Calculated properties

We ran PBEsol on AgMg3Ba4 (space group P4/mmm) and found that its atomic volume is 37.3 Å³ per atom.
We ran PET-OMat-S (machine-learned potential) on CrMoAs2P2 (space group Cm) and found that its atomic volume is 15.0 Å³ per atom.
We ran rVV10 on Mo3WSe4S4 (space group Cm) and found that its atomic volume is 20.0 Å³ per atom.
When Mn2PtNi5La4Si8 (space group I-42m) is calculated with HSE06, the atomic volume is 16.9 Å³ per atom.
When Ru3Ti5 (space group P4/mmm) is calculated with PBEsol, the atomic volume is 14.6 Å³ per atom.
We ran HSE06 on Ta2PbSrO7 (space group C2) and found that its atomic volume is 18.1 Å³ per atom.
When Zn2NiY3 (space group P2/m) is calculated with MACE-MPA-0 (machine-learned potential), the atomic volume is 21.6 Å³ per atom.
When Al10RhCuNi8 (space group I4/mmm) is calculated with MACE-MPA-0 (machine-learned potential), the atomic volume is 12.3 Å³ per atom.
We ran PET-OMat-S (machine-learned potential) on Al2Au6PdNi7 (space group C2) and found that its atomic volume is 14.0 Å³ per atom.
We ran MACE-MPA-0 (machine-learned potential) on Ti6C3SO (space group C2) and found that its atomic volume is 11.9 Å³ per atom.
We ran SevenNet-l3i5 (machine-learned potential) on BiCuSrS3 (space group P21/m) and found that its atomic volume is 24.1 Å³ per atom.
We ran Stillinger-Weber (force field) on ordered CdTe0.5Se0.5 (space group P3m1) and found that its atomic volume is 30.7 Å³ per atom.